Simulation summary

hybrid DFT (HSE06) predicts that rhombohedral CdGaPS [R3m] has a theoretical min. direct gap of 2.10 eV, a mass density of 4.50 g/cm³ and a decomposition energy (negative if stable) of 41 meV per atom.
hybrid DFT (HSE06) predicts that hexagonal ScNbN2 (scandium niobium nitride) [P6_3/mmc] has a theoretical min. direct gap of 0.42 eV and a theoretical band gap with SOC of 0.37 eV.
hybrid DFT (HSE06) predicts that orthorhombic CaPb3Se4 (calcium lead selenide) [Cmmm] has a theoretical min. direct gap of 1.00 eV.
r2SCANh gives rhombohedral Mg3IrO6 (magnesium iridium oxide) [R-3] a theoretical min. direct gap of 1.72 eV, a mass density of 5.59 g/cm³ and a decomposition energy (negative if stable) of 31 meV per atom.
hybrid DFT (HSE06) predicts that orthorhombic AsGeSe [Pnna] has a theoretical min. direct gap of 2.42 eV.
hybrid DFT (HSE06) predicts that Mg2Ti3O8 [P63mc] has a theoretical min. direct gap of 4.53 eV.
r2SCAN+rVV10 gives rhombohedral SbSnTe3 [R-3] a theoretical min. direct gap of 0.12 eV.
hybrid DFT (HSE06) predicts that tetragonal CdBe4Te5 (cadmium beryllium telluride) [I-4m2] has a theoretical min. direct gap of 2.50 eV and a theoretical band gap with SOC of 2.22 eV.